With ωB97X-D3(BJ), we obtain for the gas-phase abstraction Sc(MeCp)3 + CH3 → Sc(cyclo[C(CH2)CHCHCHCH])(MeCp)2 + CH4 a distance between the C and H atoms of the reacting bond in the first reactant of 1.10 Å, a Mayer bond index for the C-H bond that reacts in the first reactant of 0.96, a Sc Hirshfeld charge (first reactant) of 0.42 e and a reaction-centre C charge in the first reactant by Hirshfeld partitioning of -0.11 e.